Computed values

[r²SCAN + Landauer transport] Sn-decorated Σ3 (111)[11̄0] STGB of BCC W, substitutional (W replaced), solute loading 2.87 atoms per nm² (remark: this method missed its lab check on pure metals' clean boundaries; may not be converged): impurity-induced excess boundary resistance (resistance × area) = 0.2 fΩ m², Sharvin-corrected specific resistance = 1.67 fΩ m², mean electron reflectance = 58.6 %, conductance per area from the Landauer formula = 0.3499 ×10¹⁵ S/m²
[PBEsol + Landauer transport] C at the Σ3 (111)[1-10] symmetric tilt grain boundary (coherent twin) in fcc Ir, interstitial, 1.3 solute atoms per nm² (remark: the same calculation in r2SCAN missed its lab check on pure metals' clean boundaries; the solute hardly binds there; the solute's site lies off the boundary plane; may not be converged): impurity-induced excess boundary resistance (resistance × area) = 0.0364 fΩ m², Sharvin-corrected specific resistance = 0.133 fΩ m², mean electron reflectance = 20.3 %, conductance per area from the Landauer formula = 1.527 ×10¹⁵ S/m²